Calculated properties

GGA-PBEsol gives Cu2 O2 S2 Sc1 Y1 in P4mm, no. 99 an E_form of -2.03 eV atom⁻¹.
r2SCAN+rVV10 gives Ge1 Sn4 Te5 in I4, no. 79 a theoretical E_g (direct) of 0.623 eV.
r²SCAN predicts that Al1 B1 O4 Zn1 in I-4, no. 82 (at 4 GPa) has a relative volume change of -2.376 %.
LDA predicts that In1 Sb1 Se1 Te2 in C2/m, no. 12 has a V/N of 28.9 Å³ per atom.
Stillinger-Weber (force field) gives Cd4 S1 Se3 in Pm, no. 6 (+0.8% biaxial strain in the (001) plane) (remark: without LO-TO splitting) an ω_max(Γ) of 352 cm-1.
PET-OMAD-S (machine-learned potential) predicts that Ba2 Cl6 Rb1 Tl1 in R3, no. 146 has a C44 of 8.92 GPa, a Poisson's ratio ν_H in the Hill approximation of 0.327, a longitudinal acoustic velocity (polycrystalline average) of 2.763 km/s, a transverse sound velocity v_t of the polycrystalline aggregate of 1.402 km/s and a Debye temperature (elastic) of 140.5 K.
LDA predicts that Pb1 Sn1 Te2 in R3m, no. 160 (+1.2% uniaxial strain along [1-100]) has a V/N of 32.6 Å³ per atom.
N12 gives Au1 Ir1 Se2 in R-3m, no. 166 an E_form of -0.16 eV atom⁻¹.
HSE predicts that C1 Si6 Sn1 in P-42m, no. 111 (-1.2% biaxial strain in the (001) plane) (remark: doubtful: so small a gap may close between the k-points) has a theoretical band-gap energy of 0.06 eV.
r²SCAN gives chalcopyrite AgGaTe2 (remark: without LO-TO splitting) an ω_max(Γ) of 201 cm-1.
LDA predicts that Hf1 O1 S2 Zn1 in Cc, no. 9 has an average electron effective mass of 0.62 mₑ.
HSE predicts that Mo1 S3 in Imma, no. 74 has a N(E) within ~0.2 eV of E_F of 0.532 states/eV per atom.
r²SCAN predicts that Cu2HgSiSeTe3 in Cm (-3.6% uniaxial strain along [100], other dimensions held) (remark: without LO-TO splitting) has an ω_max(Γ) of 387 cm-1.
rVV10 gives Co1 Ir1 Ni2 Si6 W2 in Fmm2, no. 42 (remark: doubtful: it includes the strain energy of another functional's geometry) an E_mix (ref. WCoNiSi3 and WIrNiSi3, both Pmm2) of 1.794 meV per atom.
HSE gives Ca2 S1 Te1 in R3m, no. 160 a theoretical E_g (direct) of 3.142 eV.
r2SCAN+D3(BJ) gives Pt2 Se7 Te1 Zr2 in P3m1, no. 156 (+0.5% uniaxial strain along [1-100]) (remark: without LO-TO splitting) an ω_max(Γ) of 262 cm-1.
OFR2 gives anti-CdI2-type Ta2C (+1.2% shear strain between [11-20] and [1-100]) (remark: doubtful) a mean Fermi velocity ⟨v_F⟩ of 4.202 10⁵ m/s.
r2SCAN+rVV10 predicts that Cd2 S3 Zn1 in Cmc2_1, no. 36 (remark: doubtful: it includes the strain energy of another functional's geometry) has an E_form of -0.89 eV atom⁻¹.
RS-DDH predicts that As2 Ba1 Li4 in R-3m, no. 166 has a theoretical E_g (direct) of 1.740 eV.
GGA-PBEsol gives As2 Mo1 Ta1 in Imm2, no. 44 (remark: without LO-TO splitting) an ω_max(Γ) of 288 cm-1.
r2SCAN+rVV10 gives O1 Sn1 in Pmn2_1, no. 31 (+3.6% shear strain between [100] and [001]) an E_strained − E_unstrained of 2.217 meV per atom and a σ_shear of 1.038 GPa.
r²SCAN gives Ag2RuBr6 in Fm-3m (remark: not the ground state) a N(E) within ~0.2 eV of E_F of 0.428 states/eV per atom, a spin polarisation in the vicinity of the Fermi level of -100 % and a maximum spin magnetic moment on a single atom of 1.369 Bohr magnetons.
AM05 predicts that Ag1 Hg1 Li1 Se4 Si1 in I-4, no. 82 has a theoretical E_g (direct) of 0.802 eV.
r²SCAN gives Cs1 H1 Te3 in P2_1, no. 4 a mean distance between the Te site and its first-shell neighbors of 2.560 Å.